- orthorhombic RhSi (space group Pnma), migration of the carbon interstitial: r²SCAN+rVV10 on rescaled r²SCAN geometries (remark: not checked against measurements) Em along [100] (no ZPE) 1.24 eV, energy barrier for [100] diffusion with zero-point vibrational energy from r2SCAN 1.20 eV
- a-GaZnO (Ga:Zn = 2:1), O atom (bonded to 2 Ga and 2 Zn at 1.88 to 2.14 Å), melt-quench model no. 6, without defects: HSE06 on r²SCAN geometries (remark: such values missed their lab check; a learned potential made the glass) ¹⁷O C_Q -4.17 MHz
- a single O adatom on Rh(100): PBEsol (remark: the same calculation in r2SCAN+rVV10 missed its lab check on barriers) activation energy for adatom hopping along the easiest direction 0.228 eV
- the reactant complex of the gas-phase reaction Hf(CH3O)(MeCp)2(CH3) + HOSiH2OSiH2OH → Hf(OSiH2OSiH2OH)(CH3O)(MeCp)(CH3) + MeCpH, singlet; path: direct proton transfer from the second OH; second reactant: a molecular model of a pair of neighbouring silanols; surface modeled: silica; MeCpH: 1-methylcyclopentadiene: PW6B95-D3(BJ)//ωB97X-D3(BJ) (remark: not checked against measurements) enthalpy at 298 K with respect to the infinitely separated reactants -55.9 kJ mol⁻¹
- Se on S's site beside a vacancy of S across the layer in free-standing monolayer 2H-WS2: HSE06 (remark: a lower bound, as the guest's own compounds aren't counted; not checked against measurements) zero-charge defect formation energy, tungsten-rich growth conditions, solid Se as reference phase 0.78 eV, zero-charge defect formation energy, sulfur-rich growth conditions, solid Se as reference phase 3.52 eV
- SiH₂I₂* dissociation to SiHI₂* + H* on the (111) face of Si-terminated NiSi₂ carrying 1.7 PF₃ per nm², slab cell with a surface area of 1.15 nm²: harmonic transition-state theory on rev-vdW-DF2 (remark: this method missed its lab check on clean surfaces' barriers; an adsorbed state may be short-lived) lg(k_fwd/s⁻¹) at 200 °C 7.1, lg(k_fwd/s⁻¹) at 300 °C 8.0, lg(k_fwd/s⁻¹) at 400 °C 8.7, log10(k_rev/s⁻¹) at 300 °C, per site at unit coverages -0.8
- hydroxylated monoclinic HfO2(-111), with 2.3 terminal OH and 2.3 bridging OH per nm², band of the Hf-F stretch of F bonded to Hf and Mo (mixed with the skeletal bend at Mo bonded to five F and two O; Hf-O stretch of OH bonded to two Hf; the lower in wavenumber of 2 such; one mode per cell) at the reacting site before the step O-MoF5* + H2O → O-MoF4(OH)* + HF (earlier: MoF6 binds at O-H and loses F as HF), 1.3 nm² cell: r²SCAN+rVV10 (remark: other bonds also changed, which the equation doesn't show) bond length averaged over the stretching bonds 2.165 angstrom, bond-projected interatomic force constant in Cartesian coordinates 4.4 eV/Å²
- reaction IrCp(CO)2* → Ir(cyclo[CCHCHCHCH])(CO)2* + H* on Ir(211) precovered with 5.5 H per nm², slab cell with a surface area of 1.82 nm²: harmonic transition-state theory on r²SCAN+rVV10//rev-vdW-DF2 (remark: the same calculation in rev-vdW-DF2 missed its lab check on clean surfaces' barriers; an adsorbate's ring lies on the surface, and has nearly left its metal; may be too fast, as any rise to the separated fragments isn't counted) lg(k_fwd/s⁻¹) at 200 °C 7.7, lg(k_fwd/s⁻¹) at 300 °C 8.9, lg(k_fwd/s⁻¹) at 400 °C 9.7
- zinc blende SiGe, carbon-vacancy pair (CSi–VSi), an ordered alloy, charge +1, Cs symmetry, atom: the defect's C, with 4 Ge as neighbours: r²SCAN (remark: the cell may be too small; may depend on the cell's size and k-points) highest single-atom vibrational wavenumber with all other atoms frozen 528 cm-1, ν̃_E (intermediate-stiffness axis, all other atoms fixed) 511 cm-1, single-atom vibrational frequency in the softest direction with all other atoms frozen 469 cm-1
- amorphous In-Ga-Zn oxide (In:Ga:Zn = 10:1:1), O atom (bonded to 3 In; 2.85 Å from the defect) at an O vacancy with one H 2.1 Å away (charge -1; as H on metal; the missing O was bonded to 3 In and 1 Zn; the metals nearest to the vacant site are In at 1.6 Å, In at 1.8 Å, Zn at 2.4 Å, In at 2.8 Å and In at 3.5 Å): HSE06 on r²SCAN geometries (remark: such values missed their lab check; a learned potential made the glass; it may ionize in a larger cell; metals trap two of the electrons, and in HSE06 such forms are almost never as stable as charge +1) ¹⁷O C_Q 2.95 MHz
- reaction I2* → 2 I* on Mo/Si-terminated tetragonal MoSi2(110): r²SCAN+rVV10//rev-vdW-DF2 (remark: the same calculation in rev-vdW-DF2 missed its lab check; no saddle, as the path falls straight to the products; a reactant or product has no intact minimum) top of the proposed energy profile, with the gas-phase reactant as the zero of energy -1.65 eV
- MgO (space group Fm-3m), N on O's site, net spin 1 μB at charge 0 and 0 μB at charge -1: r²SCAN (remark: the carrier changes its orbital on the way; from an extrapolated curve; such barriers missed their lab check, and real ones can be far lower) hole capture barrier Eb (classical, CCD, initial charge state q = -1) 0.07 eV